Ti2PdAg in No. 225 by DFT (r2SCAN) → ΔHf -0.2 eV per atom
Mg2NBr in No. 166 by RPA@r²SCAN → ΔHf -1.2 eV per atom